reaction Mo(C6H6)2* + O* → Mo(cyclo[CCHCHCHCHCH])(C6H6)* + OH* on Mo(321); rev-vdW-DF2 (remark: this method missed its lab check); ETS − EIS, with the reactants adsorbed separately as the initial state 1.78 eV
reaction NbCl2* + H* → NbCl* + HCl* on Si-terminated NbSi2(10-12); rev-vdW-DF2 (remark: this method missed its lab check; the surface itself rearranges); ETS − EIS, with the reactants adsorbed separately as the initial state 1.65 eV
the reaction WOCl4* + B* → WOCl3* + BCl* on W(110); RPBE//rev-vdW-DF2 (remark: the barrier may be far too high, as the path may not begin at the reactant's lowest pose); ETS − EIS, with the reactants adsorbed separately as the initial state 0.67 eV
c-[C(CHC)CHCHCHCH]* + O* → c-[C(CHC)CCHCHCH]* + OH* on Ru(0001); r2SCAN+rVV10//rev-vdW-DF2 (remark: the same calculation in rev-vdW-DF2 missed its lab check); ETS − EIS, with the reactants adsorbed separately as the initial state 2.00 eV
the reaction RuCl4* + H* → RuCl3* + HCl* on Al-terminated RuAl(100); r2SCAN+rVV10//rev-vdW-DF2 (remark: the same calculation in rev-vdW-DF2 missed its lab check; only an estimate, as no saddle converged); ETS − EIS, with the reactants adsorbed separately as the initial state 2.78 eV
reaction Rh(acac)(cod)* + O* → Rh(cyclo[CCH2CH2CHCHCH2CH2CH])(acac)* + OH* on Rh(211), acac: acetylacetonate, cod: 1,5-cyclooctadiene; rev-vdW-DF2 (remark: this method missed its lab check); ETS − EIS, with the reactants adsorbed separately as the initial state 1.04 eV
reaction Ti(N(CH3)2)2(NH2)(Cp)* + H* → Ti(N(CH3)2)(NH2)(Cp)* + HN(CH3)2* on N/Ti-terminated TiN(100); RPBE//rev-vdW-DF2; ETS − EIS, with the reactants adsorbed separately as the initial state 0.96 eV
RhCl(PF3)2(ad) + SiCl3(ad) → Rh(PF3)2(ad) + SiCl4(ad) on RhSi(011) (MnP prototype, Si termination, b < a < c); r2SCAN+rVV10//rev-vdW-DF2 (remark: the same calculation in rev-vdW-DF2 missed its lab check; further bonds break past the saddle); ETS − EIS, with the reactants adsorbed separately as the initial state 1.38 eV